Relaxed structures from a DFT study of a Ge vacancy near the interface of HfO2 on Ge(001)

They can include metastable forms and reference structures, such as a clean host or a free molecule. Learned potentials proposed many of the starting structures, and made any amorphous part.

A periodic cell (Ge87H4Hf37O86, charge +3, net moment 1 μB), relaxed in r2SCAN:
214
Lattice="11.3521 0 0 0 11.3521 0 -0.0988 -0.4446 27.7928" pbc="T T T"
Ge 0.349 2.495 0.492
Ge 8.183 5.543 0.53
Ge 5.902 7.956 0.515
Ge 11.125 8.79 0.476
Ge 2.66 0.14 0.587
Ge 5.156 3.263 0.64
Ge 3.338 5.017 0.645
Ge 8.814 11.286 0.719
Ge 9.855 7.046 1.688
Ge 7.105 9.802 1.729
Ge 4.238 1.419 1.921
Ge 1.489 4.133 1.939
Ge 4.226 6.917 1.939
Ge 6.967 4.118 2.036
Ge 1.329 9.959 1.959
Ge 10.122 1.411 2.082
Ge 11.331 5.646 3.165
Ge 2.816 8.468 3.248
Ge 5.698 11.26 3.191
Ge 8.52 8.44 3.255
Ge 2.82 2.718 3.438
Ge 8.539 2.785 3.353
Ge 0.056 -0.057 3.53
Ge 5.679 5.632 3.453
Ge 7.118 1.297 4.685
Ge 9.962 4.261 4.707
Ge 1.405 7.026 4.658
Ge 4.279 9.881 4.67
Ge 4.261 4.17 4.794
Ge 7.122 7.08 4.768
Ge 9.914 9.827 4.762
Ge 1.47 1.36 4.903
Ge 8.518 -0.07 6.147
Ge 5.726 2.741 6.139
Ge 2.837 5.632 6.122
Ge 0.027 8.429 6.137
Ge 2.932 -0.073 6.199
Ge 0.013 2.835 6.184
Ge 8.557 5.664 6.153
Ge 5.681 8.492 6.15
Ge 7.141 4.202 7.533
Ge 1.47 9.857 7.542
Ge 4.345 1.363 7.616
Ge 9.944 1.365 7.555
Ge 1.475 4.234 7.581
Ge 4.247 7.05 7.551
Ge 9.975 7.042 7.594
Ge 7.11 9.905 7.569
Ge 5.697 5.623 8.946
Ge 0.038 -0.084 8.957
Ge 5.75 -0.059 9.039
Ge 2.894 2.805 9.001
Ge 8.58 2.828 8.979
Ge 0.105 5.682 9.001
Ge 2.818 8.438 9.016
Ge 8.594 8.543 8.978
Ge 7.153 7.081 10.296
Ge 1.485 1.324 10.356
Ge 7.221 1.377 10.389
Ge 10.091 4.209 10.371
Ge 4.275 4.277 10.432
Ge 4.264 9.879 10.382
Ge 1.246 7.258 10.509
Ge 10.175 9.736 10.461
Ge 8.69 5.743 11.636
Ge 5.666 8.387 11.746
Ge 2.806 -0.131 11.821
Ge 8.793 0.043 11.845
Ge 0.109 2.728 11.807
Ge 5.751 2.786 11.824
Ge 2.778 5.768 11.883
Ge 7.08 10.029 12.925
Ge 7.411 4.198 12.98
Ge 1.293 9.707 13.109
Ge 4.248 1.352 13.15
Ge 1.497 4.169 13.249
Ge 4.247 7.076 13.338
Ge 10.15 1.416 13.453
Ge 6.087 5.737 14.234
Ge 5.579 -0.156 14.469
Ge 9.149 3.431 14.544
Ge 8.16 8.681 14.622
Ge 3.096 8.899 14.605
Ge 2.731 2.533 14.667
O 6.974 7.294 14.738
Ge 0.457 0.032 14.763
Ge 11.261 4.802 14.955
O 4.433 10.05 15.304
O 0.2 6.617 15.429
O 1.595 1.335 15.507
H 6.392 0.486 15.621
Ge 10.068 7.582 15.752
O 6.227 5.277 15.986
O 11.087 10.545 16.13
O 3.447 2.9 16.237
O 8.478 3.16 16.18
H 0.352 4.082 16.237
O 2.532 8.491 16.25
O 7.669 9.054 16.326
O 3.126 5.681 16.433
O 8.957 6.331 16.522
Hf 6.603 7.209 16.858
O 5.002 8.104 17.218
Hf 1.861 6.885 17.349
O 4.349 0.654 17.404
Hf 7.304 4.088 17.44
O 10.412 8.346 17.428
Hf 4.085 9.91 17.508
O 2.201 10.736 17.468
O 8.18 0.508 17.622
Hf 2.395 1.401 17.65
O 5.638 3.041 17.59
Hf 3.881 4.37 17.694
O 0.174 5.868 18.015
Hf 0.4 10.076 18.047
O 0.286 1.047 18.124
Hf 6.228 1.148 18.075
O 2.045 3.387 18.168
Hf 8.066 9.891 18.189
O 6.093 10.376 18.196
O 5.754 5.684 18.342
Hf 9.712 6.633 18.444
O 7.791 7.753 18.613
Hf 9.767 1.46 18.668
O 8.237 5.24 18.814
O 1.596 8.396 18.803
O 2.696 5.749 18.921
O 7.896 2.673 18.975
O 10.36 3.442 18.988
O 9.864 10.506 19.038
Hf 0.766 4.332 19.332
O 3.928 9.882 19.544
O 2.776 1.222 19.752
O 5.661 0.985 19.936
O 4.154 3.818 19.888
Hf 6.641 6.468 19.943
O 0.896 10.56 20
O 7.642 10.251 20.178
O 10.051 6.092 20.33
Hf 8.903 3.988 20.48
O 5.905 8.19 20.502
O 10.056 1.303 20.68
Hf 2.374 9.178 20.702
Hf 5.659 10.284 20.682
O 1.176 2.971 20.804
Hf 4.297 2.109 20.905
Hf 3.275 5.486 20.886
O 1.106 5.507 21.044
Hf 1.128 0.934 21.117
Hf 9.403 10.492 21.183
O 7.68 5.389 21.258
O 3.272 7.406 21.302
O 5.247 5.806 21.479
O 10.319 3.86 21.907
O 9.435 8.576 21.873
Hf 10.914 6.789 22.026
O 0.831 8.343 22.035
O 4.141 9.587 22.035
O 7.927 3.029 22.059
O 2.019 10.752 22.149
O 5.354 0.38 22.326
O 10.922 -0.297 22.418
O 2.974 1.692 22.374
Hf 5.078 7.793 22.426
O 8.305 0.254 22.477
O 5.181 3.118 22.571
Hf 0.884 3.938 22.64
O 2.911 4.421 22.554
O 6.683 9.284 22.716
Hf 9.562 1.934 22.846
Hf 6.629 4.504 22.786
O 0.357 1.96 23.212
O 6.699 6.752 23.325
Hf 3.615 -0.117 23.411
O 9.434 6.424 23.357
Hf 0.629 9.751 23.525
O 0.565 5.77 23.553
Hf 8.292 8.19 23.65
Hf 6.722 -0.173 23.863
Hf 3.711 3.276 24.013
O 4.546 7.496 24.333
O 2.491 9.757 24.32
O 9.523 3.404 24.434
O 10.328 8.945 24.44
O 1.674 3.658 24.649
O 9.59 0.958 24.691
O 7.301 4.668 24.659
O 4.993 10.477 24.717
O 4.791 4.747 24.752
O 3 1.407 24.872
O 6.997 1.586 24.865
O 8.001 9.91 24.87
Hf 9.259 5.39 25.098
O 0.381 -0.28 25.177
Hf 0.992 1.652 25.232
Hf 6.039 6.328 25.297
Hf 1.359 5.7 25.507
O 8.052 7.064 25.451
Hf 9.77 10.517 25.626
Hf 3.622 8.807 25.671
O 2.133 7.478 25.765
Hf 8.538 2.282 25.856
O 10.907 5.717 26.187
O 10.977 2.365 26.641
O 5.226 7.813 26.668
O 8.594 4.138 26.908
O 2.567 4.843 26.859
O 8.595 0.485 27.017
H 5.528 2.441 27.015
H 0.353 7.995 26.958
O 3.305 9.997 27.224
O 1.536 0.968 27.51
O 6.705 6.059 27.578
O 9.896 9.701 27.598

A periodic cell (Ge87H4Hf37O86, charge +2, net moment 2 μB), relaxed in r2SCAN:
214
Lattice="11.3521 0 0 0 11.3521 0 -0.0988 -0.4446 27.7928" pbc="T T T"
Ge 0.354 2.458 0.497
Ge 8.174 5.523 0.528
Ge 5.89 7.937 0.513
Ge 11.122 8.763 0.455
Ge 2.656 0.098 0.605
Ge 5.133 3.228 0.628
Ge 3.316 4.989 0.649
Ge 8.819 11.257 0.697
Ge 9.854 7.013 1.673
Ge 7.106 9.772 1.72
Ge 4.229 1.385 1.931
Ge 4.222 6.88 1.939
Ge 1.483 4.088 1.953
Ge 6.952 4.078 2.022
Ge 1.321 9.914 1.964
Ge 10.115 1.373 2.078
Ge 11.317 5.603 3.156
Ge 2.8 8.414 3.247
Ge 8.516 8.397 3.243
Ge 5.693 11.219 3.186
Ge 8.518 2.734 3.342
Ge 2.809 2.675 3.45
Ge 5.667 5.584 3.451
Ge 0.037 11.249 3.527
Ge 7.107 1.244 4.688
Ge 9.941 4.21 4.691
Ge 1.392 6.968 4.653
Ge 4.271 9.83 4.658
Ge 4.247 4.125 4.801
Ge 7.119 7.029 4.758
Ge 9.903 9.774 4.76
Ge 1.456 1.307 4.905
Ge 5.712 2.687 6.135
Ge 2.814 5.584 6.132
Ge 0.01 8.361 6.128
Ge 5.671 8.435 6.138
Ge -0.011 2.789 6.175
Ge 8.54 5.598 6.153
Ge 2.918 11.215 6.195
Ge 8.506 11.217 6.151
Ge 9.924 1.314 7.543
Ge 7.119 4.139 7.535
Ge 4.246 6.993 7.544
Ge 1.461 9.771 7.528
Ge 4.326 1.302 7.603
Ge 1.447 4.179 7.585
Ge 9.97 6.972 7.588
Ge 7.097 9.834 7.572
Ge 0.048 -0.141 8.914
Ge 5.727 -0.119 9.032
Ge 2.868 2.74 8.992
Ge 8.562 2.761 8.982
Ge 0.039 5.589 9.044
Ge 5.682 5.572 8.951
Ge 2.836 8.391 9.02
Ge 8.533 8.399 8.986
Ge 1.473 1.241 10.335
Ge 7.171 1.322 10.378
Ge 4.245 4.209 10.41
Ge 9.977 4.158 10.42
Ge 7.188 6.891 10.361
Ge 4.289 9.805 10.399
Ge 10.037 9.783 10.359
Ge 1.358 7.089 10.497
Ge 8.699 -0.064 11.803
Ge 0.067 2.624 11.785
Ge 5.712 2.752 11.79
Ge 5.711 8.316 11.764
Ge 2.816 -0.18 11.86
Ge 2.786 5.636 11.934
Ge 8.865 5.845 11.888
Ge 7.397 4.138 12.874
Ge 7.183 9.852 13.013
Ge 1.318 9.647 13.131
Ge 4.266 1.321 13.158
Ge 1.397 4.068 13.251
Ge 4.287 6.999 13.324
Ge 10.087 1.253 13.36
Ge 6.162 5.691 14.242
Ge 5.676 -0.184 14.412
Ge 8.982 3.167 14.482
Ge 8.421 8.501 14.633
Ge 3.194 8.873 14.623
Ge 2.698 2.484 14.665
Ge 10.906 4.658 14.698
O 7.032 7.257 14.673
Ge 0.389 -0.036 14.838
O 4.493 10.062 15.223
Ge 10.245 6.897 15.254
O 1.566 1.26 15.459
H 6.453 0.486 15.57
O 6.281 5.254 15.976
O 0.37 7.528 15.954
H 0.059 4.246 16.093
O 3.417 2.872 16.212
O 8.375 3.062 16.152
O 10.98 10.597 16.217
O 2.779 8.555 16.298
O 7.835 9.004 16.276
O 3.1 5.7 16.424
O 9.007 6.354 16.526
Hf 6.689 7.225 16.812
O 5.109 8.131 17.174
Hf 1.837 6.989 17.304
O 4.367 0.623 17.364
Hf 7.281 4.066 17.465
Hf 4.121 9.9 17.494
O 2.183 10.725 17.481
O 8.207 0.508 17.603
O 5.622 3.011 17.606
Hf 2.402 1.378 17.688
Hf 3.855 4.398 17.68
Hf 6.251 1.091 18.037
O 0.182 5.916 18.02
Hf 0.347 10.116 18.145
O 0.319 1.109 18.15
O 2.048 3.383 18.155
O 10.098 8.665 18.157
Hf 8.241 9.856 18.186
O 6.153 10.349 18.183
O 5.698 5.635 18.32
Hf 9.739 6.744 18.4
O 7.681 7.738 18.582
Hf 9.768 1.519 18.682
O 8.211 5.285 18.785
O 1.61 8.441 18.811
O 2.68 5.731 18.929
O 7.936 2.702 18.99
O 10.387 3.51 18.988
O 9.866 10.828 19.152
Hf 0.799 4.398 19.3
O 3.952 9.88 19.522
O 2.804 1.232 19.763
O 5.7 0.977 19.915
O 4.164 3.82 19.917
Hf 6.612 6.466 19.877
O 0.901 10.599 20.042
O 7.692 10.168 20.169
O 10.039 6.108 20.312
Hf 8.947 4.085 20.446
O 5.889 8.187 20.501
Hf 5.703 10.272 20.625
Hf 2.389 9.203 20.689
O 10.108 1.433 20.759
O 1.205 3.029 20.807
Hf 4.343 2.11 20.901
Hf 3.276 5.498 20.881
Hf 1.13 0.998 21.137
O 1.111 5.552 21.054
O 7.671 5.448 21.227
Hf 9.408 10.554 21.205
O 3.276 7.428 21.294
O 5.238 5.819 21.489
O 10.323 3.957 21.936
O 9.453 8.622 21.909
O 7.945 3.095 22.038
Hf 10.897 6.819 21.996
O 0.839 8.362 22.015
O 4.159 9.618 22.013
O 2.025 10.785 22.157
O 5.367 0.407 22.316
O 10.933 -0.282 22.445
O 2.998 1.723 22.369
Hf 5.077 7.811 22.4
O 8.295 0.322 22.463
O 5.191 3.151 22.592
Hf 0.888 4 22.626
O 2.919 4.478 22.587
Hf 6.644 4.544 22.741
O 6.695 9.307 22.712
Hf 9.558 2.004 22.813
O 0.369 2.001 23.181
O 9.42 6.445 23.348
O 6.693 6.777 23.324
Hf 3.625 -0.097 23.388
Hf 0.644 9.75 23.508
O 0.558 5.827 23.56
Hf 8.291 8.213 23.637
Hf 6.721 -0.154 23.842
Hf 3.705 3.304 24.012
O 4.545 7.513 24.327
O 2.508 9.762 24.309
O 9.531 3.434 24.446
O 10.355 8.948 24.462
O 7.285 4.692 24.636
O 9.641 0.991 24.681
O 1.652 3.693 24.654
O 4.998 10.505 24.715
O 4.747 4.755 24.845
O 8.028 9.944 24.845
O 2.964 1.429 24.862
O 7.026 1.59 24.875
Hf 9.242 5.422 25.08
O 0.41 -0.273 25.177
Hf 0.958 1.677 25.174
Hf 6.023 6.334 25.277
Hf 1.336 5.718 25.501
O 8.038 7.081 25.459
Hf 9.799 10.533 25.602
Hf 3.625 8.813 25.655
Hf 8.567 2.285 25.848
O 2.138 7.488 25.781
O 10.883 5.742 26.188
O 10.987 2.356 26.658
O 5.221 7.807 26.674
O 8.58 4.133 26.908
O 2.493 4.854 26.904
O 8.616 0.476 27.016
H 5.502 2.384 27.011
H 0.383 7.983 26.951
O 3.327 9.976 27.247
O 1.527 0.919 27.556
O 6.7 6.047 27.599
O 9.905 9.678 27.585

A periodic cell (Ge87H4Hf37O86, charge +1, net moment 1 μB), relaxed in r2SCAN:
214
Lattice="11.3521 0 0 0 11.3521 0 -0.0988 -0.4446 27.7928" pbc="T T T"
Ge 0.353 2.456 0.498
Ge 8.171 5.519 0.528
Ge 5.891 7.935 0.514
Ge 11.122 8.757 0.464
Ge 2.654 0.096 0.605
Ge 5.127 3.226 0.625
Ge 3.312 4.989 0.652
Ge 8.824 11.251 0.697
Ge 9.849 7.009 1.679
Ge 7.107 9.77 1.72
Ge 4.228 1.382 1.929
Ge 4.22 6.879 1.939
Ge 1.48 4.087 1.955
Ge 6.949 4.072 2.018
Ge 1.319 9.909 1.965
Ge 10.116 1.367 2.08
Ge 11.312 5.597 3.163
Ge 8.51 8.392 3.249
Ge 5.691 11.215 3.186
Ge 8.514 2.728 3.34
Ge 2.8 8.412 3.251
Ge 2.806 2.669 3.45
Ge 5.664 5.578 3.448
Ge 0.04 11.244 3.533
Ge 7.104 1.241 4.689
Ge 9.937 4.201 4.693
Ge 1.39 6.965 4.658
Ge 4.27 9.829 4.661
Ge 4.247 4.119 4.801
Ge 7.109 7.025 4.761
Ge 9.902 9.768 4.765
Ge 1.454 1.304 4.908
Ge 5.706 2.679 6.142
Ge 2.814 5.57 6.13
Ge 8.533 5.593 6.145
Ge 0.012 8.358 6.137
Ge 5.661 8.431 6.144
Ge 8.496 11.212 6.15
Ge -0.017 2.777 6.178
Ge 2.919 11.217 6.195
Ge 9.925 1.294 7.55
Ge 7.115 4.136 7.539
Ge 1.466 9.782 7.533
Ge 4.322 1.299 7.621
Ge 1.442 4.17 7.583
Ge 4.224 6.994 7.552
Ge 9.956 6.958 7.583
Ge 7.088 9.831 7.576
Ge 5.663 5.56 8.945
Ge 0.023 11.181 8.93
Ge 5.718 -0.134 9.046
Ge 2.85 2.73 9
Ge 8.549 2.743 8.975
Ge 0.08 5.614 9.015
Ge 2.806 8.376 9.03
Ge 8.573 8.444 8.965
Ge 7.132 6.995 10.305
Ge 1.464 1.212 10.351
Ge 7.192 1.292 10.394
Ge 10.073 4.102 10.362
Ge 4.208 4.228 10.419
Ge 10.174 9.629 10.418
Ge 4.256 9.801 10.419
Ge 1.211 7.214 10.52
Ge 8.628 5.587 11.623
Ge 8.77 -0.113 11.797
Ge 0.076 2.598 11.79
Ge 5.666 2.717 11.782
Ge 5.689 8.33 11.774
Ge 2.721 5.707 11.921
Ge 2.778 11.137 11.857
Ge 7.31 4.071 12.963
Ge 7.176 9.88 13
Ge 4.215 1.301 13.155
Ge 1.393 4.085 13.238
Ge 1.3 9.624 13.22
Ge 4.255 7.015 13.345
Ge 10.109 1.218 13.4
Ge 6.115 5.704 14.242
Ge 5.668 -0.16 14.411
Ge 8.987 3.135 14.464
Ge 10.87 4.678 14.643
Ge 8.394 8.519 14.623
Ge 3.202 8.894 14.626
Ge 2.691 2.51 14.67
O 7.022 7.254 14.673
Ge 0.427 -0.034 14.857
Ge 10.229 6.92 15.237
O 4.533 10.06 15.256
O 1.558 1.321 15.517
H 6.457 0.531 15.552
O 6.263 5.26 15.982
O 0.358 7.521 15.958
O 8.389 3.07 16.148
H 0.007 4.313 16.057
O 3.458 2.897 16.201
O 2.794 8.556 16.311
O 7.83 9.009 16.276
O 10.977 10.642 16.256
O 3.107 5.708 16.42
O 9.007 6.361 16.521
Hf 6.692 7.226 16.811
O 5.117 8.125 17.207
Hf 1.844 6.997 17.295
O 4.375 0.631 17.368
Hf 7.297 4.072 17.453
Hf 4.127 9.901 17.485
O 2.191 10.733 17.483
O 8.213 0.512 17.605
O 5.641 3.016 17.61
Hf 2.414 1.388 17.666
Hf 3.874 4.408 17.67
Hf 6.26 1.097 18.033
O 0.192 5.914 18.022
O 2.069 3.388 18.149
Hf 0.351 10.123 18.14
O 0.343 1.121 18.199
O 10.102 8.67 18.16
Hf 8.249 9.859 18.184
O 6.159 10.353 18.193
O 5.708 5.636 18.328
Hf 9.751 6.746 18.39
O 7.691 7.741 18.581
Hf 9.779 1.523 18.681
O 8.224 5.288 18.779
O 1.614 8.441 18.814
O 2.692 5.736 18.925
O 7.953 2.709 18.991
O 10.401 3.515 18.987
O 9.871 10.833 19.154
Hf 0.816 4.399 19.291
O 3.955 9.885 19.52
O 2.818 1.232 19.77
O 5.714 0.985 19.914
O 4.174 3.824 19.918
Hf 6.625 6.473 19.873
O 0.903 10.592 20.047
O 7.7 10.167 20.17
O 10.045 6.118 20.308
Hf 8.958 4.088 20.439
O 5.898 8.192 20.5
Hf 5.708 10.277 20.612
Hf 2.395 9.204 20.681
O 10.113 1.438 20.759
O 1.216 3.035 20.803
Hf 4.352 2.114 20.898
Hf 3.286 5.502 20.876
O 1.119 5.555 21.048
Hf 1.143 1.001 21.113
O 7.681 5.451 21.222
Hf 9.417 10.556 21.203
O 3.284 7.432 21.294
O 5.248 5.823 21.487
O 10.332 3.963 21.934
O 9.46 8.623 21.91
O 7.955 3.099 22.035
Hf 10.904 6.819 21.993
O 0.846 8.363 22.015
O 4.168 9.623 22.01
O 2.03 10.793 22.153
O 5.376 0.41 22.313
O 10.934 -0.279 22.449
O 3.009 1.731 22.372
Hf 5.087 7.816 22.396
O 8.3 0.325 22.46
O 5.201 3.157 22.594
Hf 0.897 4.001 22.622
O 2.928 4.484 22.585
Hf 6.654 4.547 22.734
O 6.704 9.307 22.716
Hf 9.568 2.005 22.81
O 0.375 2.005 23.181
O 9.428 6.445 23.348
O 6.7 6.778 23.322
Hf 3.632 -0.093 23.382
Hf 0.651 9.754 23.503
O 0.569 5.828 23.555
Hf 8.299 8.214 23.638
Hf 6.728 -0.153 23.838
Hf 3.711 3.306 24.011
O 4.552 7.515 24.324
O 2.515 9.765 24.303
O 9.533 3.435 24.444
O 10.363 8.948 24.461
O 7.286 4.694 24.631
O 9.649 0.991 24.679
O 1.66 3.695 24.652
O 5.004 10.508 24.712
O 8.036 9.946 24.845
O 2.97 1.432 24.862
O 7.035 1.587 24.875
O 4.744 4.757 24.854
Hf 9.243 5.42 25.08
O 0.418 -0.272 25.176
Hf 0.963 1.679 25.174
Hf 6.026 6.335 25.276
Hf 1.342 5.719 25.497
O 8.043 7.082 25.458
Hf 9.808 10.532 25.603
Hf 3.629 8.816 25.651
Hf 8.577 2.282 25.848
O 2.144 7.489 25.772
O 10.887 5.74 26.18
O 10.988 2.355 26.655
O 5.222 7.808 26.672
O 8.581 4.133 26.903
O 2.486 4.858 26.906
O 8.624 0.474 27.014
H 5.492 2.386 27.005
H 0.378 7.967 26.961
O 3.322 9.977 27.24
O 1.527 0.919 27.552
O 6.7 6.045 27.591
O 9.908 9.673 27.581

A periodic cell (Ge87H4Hf37O86), relaxed in r2SCAN:
214
Lattice="11.3521 0 0 0 11.3521 0 -0.0988 -0.4446 27.7928" pbc="T T T"
Ge 0.346 2.46 0.502
Ge 8.162 5.521 0.523
Ge 5.883 7.936 0.509
Ge 11.127 8.767 0.467
Ge 2.647 0.093 0.601
Ge 5.114 3.234 0.628
Ge 3.291 4.996 0.666
Ge 8.82 11.252 0.697
Ge 9.847 7.016 1.666
Ge 7.1 9.768 1.714
Ge 4.218 1.38 1.923
Ge 4.216 6.886 1.943
Ge 1.471 4.08 1.97
Ge 6.941 4.078 2.021
Ge 1.318 9.922 1.98
Ge 10.106 1.376 2.083
Ge 11.301 5.607 3.154
Ge 8.513 8.401 3.242
Ge 5.681 11.213 3.178
Ge 8.505 2.735 3.349
Ge 2.798 8.418 3.261
Ge 2.798 2.656 3.455
Ge 5.658 5.585 3.456
Ge 0.031 11.26 3.541
Ge 7.089 1.234 4.68
Ge 9.932 4.223 4.695
Ge 1.372 6.97 4.65
Ge 4.273 9.829 4.673
Ge 4.229 4.119 4.795
Ge 7.123 7.031 4.758
Ge 9.887 9.789 4.769
Ge 1.438 1.315 4.931
Ge 5.697 2.678 6.121
Ge 2.785 5.568 6.112
Ge -0.011 8.363 6.126
Ge 5.694 8.437 6.143
Ge -0.021 2.821 6.187
Ge 8.538 5.608 6.168
Ge 2.897 11.204 6.204
Ge 8.485 11.236 6.159
Ge 9.901 1.359 7.543
Ge 7.109 4.123 7.527
Ge 4.233 6.976 7.489
Ge 1.432 9.762 7.537
Ge 4.308 1.303 7.597
Ge 1.413 4.217 7.628
Ge 9.962 6.986 7.621
Ge 7.125 9.819 7.604
Ge -0.014 -0.116 8.862
Ge 5.627 5.522 8.89
Ge 5.722 -0.117 9
Ge 2.852 2.745 8.975
Ge 8.545 2.8 9.021
Ge 2.839 8.331 8.956
Ge 8.583 8.437 9.041
Ge 0.066 5.666 9.095
Ge 1.424 1.248 10.279
Ge 7.04 6.94 10.263
Ge 4.231 9.806 10.31
Ge 7.142 1.321 10.386
Ge 4.227 4.182 10.432
Ge 10.011 4.207 10.477
Ge 10.149 9.803 10.453
Ge 1.399 7.155 10.579
Ge 8.656 -0.09 11.74
Ge 5.59 8.32 11.698
Ge 2.564 10.939 11.699
Ge 0.056 2.592 11.788
Ge 5.596 2.616 11.767
Ge 8.479 5.678 11.783
Ge 2.787 5.597 11.92
Ge 0.607 9.047 12.163
Ge 7.268 9.652 12.908
Ge 7.205 3.985 13.033
Ge 4.187 1.025 13.079
Ge 10.084 1.151 13.339
Ge 1.463 3.961 13.255
Ge 4.153 7.083 13.345
Ge 8.71 7.63 13.469
Ge 6.017 5.689 14.315
O 7.165 7.148 14.421
Ge 5.751 10.973 14.366
Ge 9.02 3.11 14.525
Ge 2.771 2.341 14.64
Ge 2.923 9.094 14.701
Ge 11.007 4.525 14.768
Ge 0.537 -0.211 14.854
Ge 10.37 6.806 15.172
O 4.476 10.044 15.252
H 6.465 0.45 15.465
O 1.61 1.18 15.486
O 0.454 7.519 15.878
O 6.344 5.394 16.045
H 0.125 4.008 16.136
O 3.417 2.824 16.199
O 8.367 3.111 16.178
O 11.062 10.544 16.244
O 7.854 9.268 16.277
O 3.1 5.66 16.438
O 9.082 6.531 16.439
O 2.849 8.515 16.378
Hf 6.996 7.561 16.54
O 5.281 8.115 17.164
Hf 1.86 6.971 17.307
O 4.401 0.589 17.382
Hf 7.212 4.12 17.456
Hf 4.21 9.842 17.496
O 2.229 10.687 17.516
O 8.215 0.572 17.628
O 5.605 2.977 17.554
Hf 2.431 1.337 17.677
Hf 3.847 4.361 17.698
O 0.187 5.892 17.974
Hf 6.261 1.111 18.061
Hf 8.274 9.895 18.15
O 0.341 1.103 18.16
O 2.054 3.341 18.168
O 10.15 8.682 18.203
Hf 0.377 10.11 18.173
O 6.176 10.367 18.28
Hf 9.77 6.771 18.367
O 5.585 5.417 18.481
O 7.738 7.76 18.503
Hf 9.785 1.543 18.683
O 8.232 5.33 18.705
O 2.661 5.707 18.94
O 1.601 8.41 18.85
O 7.937 2.755 19.015
O 10.402 3.522 18.986
O 9.891 10.862 19.146
Hf 0.821 4.397 19.295
O 3.965 9.845 19.52
Hf 6.601 6.497 19.741
O 2.814 1.198 19.796
O 5.719 1.002 19.941
O 4.096 3.773 19.964
O 0.896 10.589 20.077
O 7.723 10.17 20.196
O 10.054 6.124 20.285
Hf 8.941 4.127 20.402
O 5.897 8.193 20.471
Hf 5.732 10.275 20.594
Hf 2.404 9.199 20.689
O 10.132 1.431 20.769
O 1.205 3.029 20.812
Hf 4.338 2.09 20.936
Hf 3.29 5.486 20.89
Hf 1.14 0.997 21.142
O 7.641 5.49 21.134
O 1.112 5.55 21.058
Hf 9.432 10.57 21.19
O 3.281 7.427 21.288
O 5.232 5.823 21.489
O 10.316 3.972 21.92
O 9.474 8.629 21.914
O 7.947 3.135 22.007
Hf 10.895 6.821 21.983
O 0.851 8.351 22.032
O 4.174 9.627 22.011
O 2.03 10.784 22.174
O 5.365 0.426 22.333
O 2.987 1.729 22.401
Hf 5.094 7.812 22.364
O 10.936 -0.287 22.472
O 8.303 0.344 22.458
O 5.188 3.184 22.625
Hf 0.88 4.005 22.622
O 2.91 4.502 22.618
Hf 6.649 4.582 22.677
O 6.708 9.315 22.702
Hf 9.55 2.027 22.796
O 0.356 2.013 23.186
O 9.403 6.439 23.326
O 6.697 6.785 23.304
Hf 3.627 -0.096 23.396
Hf 0.647 9.742 23.51
O 0.537 5.827 23.56
Hf 8.293 8.22 23.621
Hf 6.725 -0.151 23.829
Hf 3.699 3.323 24.039
O 4.553 7.522 24.305
O 2.509 9.77 24.321
O 9.507 3.441 24.438
O 10.359 8.94 24.475
O 7.248 4.704 24.595
O 9.652 1 24.679
O 1.635 3.7 24.667
O 5.006 10.504 24.72
O 8.034 9.949 24.835
O 2.955 1.439 24.882
O 7.03 1.582 24.881
O 4.686 4.767 24.942
Hf 9.214 5.427 25.063
O 0.413 -0.276 25.188
Hf 0.946 1.679 25.173
Hf 6.005 6.334 25.259
O 8.024 7.085 25.448
Hf 1.31 5.717 25.501
Hf 3.627 8.806 25.645
Hf 9.803 10.535 25.598
Hf 8.572 2.279 25.846
O 2.14 7.479 25.759
O 10.849 5.756 26.173
O 10.977 2.361 26.662
O 5.215 7.804 26.668
O 8.553 4.136 26.89
O 2.413 4.869 26.95
O 8.619 0.472 27.015
H 5.483 2.392 27.011
H 0.4 7.983 26.97
O 3.31 9.963 27.242
O 1.514 0.917 27.558
O 6.693 6.048 27.595
O 9.909 9.677 27.582
